Calculated properties

* baddeleyite-type HfO$_{2}$, point defect Mo$_\text{i}$, charge +1, spin 1/2, about C1 symmetry, nucleus: Hf with 7 O at 2.04 to 2.26 Å, 4.93 Å from the atom with the most spin: HSE06 (remark: hardly checked against measurements for such a metal; the isotropic part lacks core polarization) Hf-177 isotropic HFCC 14.4 MHz, b(¹⁷⁷Hf) in A∥ = a + 2b 0.89 MHz